First-principles data

tetragonal Cu<sub>4</sub>Pt<sub>5</sub>Mo (P4/mmm, No. 123) by AM05 → mean density of states in a window of roughly ±0.2 eV centred on E<sub>F</sub> 0.748 states/eV per atom
tetragonal In<sub>4</sub>PtSc<sub>5</sub> (P4/mmm, No. 123) by PET-OMat-S (machine-learned potential) → incompressibility 73 GPa
orthorhombic Al<sub>4</sub>AgPd<sub>3</sub>Y<sub>2</sub> (C222, No. 21), point defect In<sub>Pd</sub> (4-fold site), 1 out of 9 by DFT-r2SCAN → mean density of states in a window of roughly ±0.4 eV centred on E<sub>F</sub> 0.531 states/eV per atom
tetragonal AlHg<sub>2</sub>AgSe<sub>4</sub> (I-42m, No. 121), (100) surface plane, 15.0 Å thick film by PBEsol+D3 → CBM depth below vacuum 5.12 eV
rhombohedral GaHf<sub>2</sub>N (R-3m, No. 166), (11-20) surface plane, 6.4 Å thick film by DFT-PBEsol → WF 3.42 eV
NdY3S6 (P21/m) by optPBE-vdW → net magnetic moment μ 0.30 μB per atom
InAl2P2Sb (I-4m2), (100) surface, 8.2 Å film by sX-LDA → calculated VBM–CBM gap 1.12 eV
cubic ZnNi<sub>4</sub>U (F-43m, No. 216), point defect Ga<sub>Zn</sub>, 1 out of 4 by HLE17 → mean density of states in a window of roughly ±0.4 eV centred on E<sub>F</sub> 1.929 states/eV per atom
hexagonal Zn<sub>3</sub>Ti (P6<sub>3</sub>/mmc, No. 194), (0001) surface plane, 8.5 Å thick film by DFT (LDA) → mean density of states in a window of roughly ±0.2 eV centred on E<sub>F</sub> 0.910 states/eV per atom
LiAgMoO4 (I-4), (100) surface, 10.1 Å film by HSEsol → calculated VBM–CBM gap 4.35 eV
orthorhombic NbTi<sub>5</sub>HfN<sub>7</sub> (Imm2, No. 44) by DFT-PBEsol → incompressibility 298 GPa
RaI2Br2 (P1) by MS2 (remark: doubtful: it includes the strain energy of another functional's geometry) → ΔH<sub>mix</sub> relative to RaI<sub>4</sub> (P-1) and RaBr<sub>4</sub> (P-1) -10.04 meV/atom
trigonal SnGeSi<sub>10</sub> (P3m1, No. 156) by DFT-HSE06 → calculated widest gap in the density of states around E<sub>F</sub> 0.457 eV, calculated energy gap between occupied and unoccupied states 0.457 eV
TbIr2B2 (Fddd), (100) surface, 4.4 Å film by DFT-r2SCAN → net magnetic moment μ 1.22 μB per atom
triclinic CoBaP<sub>2</sub>O<sub>7</sub> (P-1, No. 2) by HSEsol → calculated widest gap in the density of states around E<sub>F</sub> 4.686 eV, calculated energy gap between occupied and unoccupied states 4.686 eV, maximum atom-resolved spin moment 2.680 μB
SrPdTe (I41md) by SCAN+rVV10 (remark: doubtful: it includes the strain energy of another functional's geometry) → formation energy from the elements -1.25 eV atom⁻¹
tetragonal AgAuCa<sub>6</sub> (I4/mmm, No. 139), point defect H<sub>i</sub><sup>0</sup>, supercell of 32 atoms by DFT (LDA) → mean density of states in a window of roughly ±0.4 eV centred on E<sub>F</sub> 0.854 states/eV per atom
palmierite-type strontium orthovanadate, point defect Cu<sub>V</sub>, 1 out of 4 by r²SCAN+rVV10 → total magnetization of the cell 2 μB, maximum atom-resolved spin moment 0.731 μB
tetragonal RuCrNb<sub>2</sub>N<sub>2</sub> (P4mm, No. 99), (110) surface plane, 6.4 Å thick film by DFT-HSE06 (remark: doubtful: it includes the strain energy of another functional's geometry) → surface energy σ 2.24 J/m^2
trigonal ZrHfCS (P-3m1, No. 164), point defect S<sub>C</sub><sup>0</sup> (next to 6 Zr), supercell size: 32 atoms, reference: pure elements by r²SCAN-L (remark: doubtful: it includes the strain energy of another functional's geometry) → E<sub>f</sub> 0.45 eV
Cu4Zn2SiGeS8 (C2) by DFT-PBEsol → m<sub>h</sub>* (harmonic average over directions) 0.537 mₑ, ΔH<sub>mix</sub> relative to Cu<sub>2</sub>ZnGeS<sub>4</sub> (I-4) and Cu<sub>2</sub>ZnSiS<sub>4</sub> (I-4) 1.348 meV/atom
Ca2VN3 (Cmc21), neutral V interstitial, 36-atom cell by BEEF-vdW → total magnetization of the cell 1 μB, maximum atom-resolved spin moment 0.530 μB
orthorhombic Cu<sub>2</sub>ZrSi<sub>2</sub> (Fmmm, No. 69) by optPBE-vdW → mean density of states in a window of roughly ±0.4 eV centred on E<sub>F</sub> 0.276 states/eV per atom
hexagonal ScSH (P-6m2, No. 187), point defect Cd<sub>Sc</sub>, 1 out of 8 by DFT (LDA) (remark: doubtful) → total magnetization of the cell 0.184 μB, maximum atom-resolved spin moment 0.011 μB
monoclinic Cu<sub>2</sub>Mg<sub>2</sub>Ca (C2/m, No. 12) by r²SCAN-L → mean density of states in a window of roughly ±0.4 eV centred on E<sub>F</sub> 0.453 states/eV per atom
monoclinic Mo<sub>3</sub>WS<sub>2</sub>Te<sub>6</sub> (Cm, No. 8), point defect V<sub>Te</sub><sup>0</sup> (site 3 of 6), supercell size: 24 atoms, reference: pure elements by DFT-r2SCAN (remark: doubtful: it includes the strain energy of another functional's geometry) → E<sub>f</sub> 2.79 eV
NiMoF6 (R-3), neutral Cu interstitial, 32-atom cell by DFT-r2SCAN → max. displacement of host atoms 0.138 angstrom
Mo<sub>2</sub>VTi<sub>2</sub>, slab model of the (0001) surface, approximately 14 Å thick, indexed in the ordered unit cell, with Hf on the outermost Ti sites by DFT-PBEsol → WF 3.17 eV
orthorhombic Ga<sub>3</sub>YLa<sub>2</sub>In<sub>3</sub> (Amm2, No. 38) by DFT-r2SCAN → mean density of states in a window of roughly ±0.4 eV centred on E<sub>F</sub> 0.531 states/eV per atom, ΔH<sub>mix</sub> relative to InYGa (P-62m) and InLaGa (P-62m) 3.648 meV/atom
Mg4YPt2 (P42/mnm), (001) surface, 11.1 Å film by TM (remark: doubtful) → mean density of states in a window of roughly ±0.2 eV centred on E<sub>F</sub> 0.533 states/eV per atom
tetragonal SnGe<sub>2</sub> (I4<sub>1</sub>/amd, No. 141), point defect As<sub>Sn</sub>, 1 out of 10 by DFT-r2SCAN → ΔE<sub>sub</sub> 0.34 eV
hexagonal Au<sub>2</sub>Nb (P6/mmm, No. 191) by DFT (LDA) (remark: doubtful: it includes the strain energy of another functional's geometry) → formation energy from the elements -0.20 eV atom⁻¹